DFT results

P2 Ru3 Ta1 [Pmc2_1] by r2SCAN => enthalpy of formation -0.7 eV per atom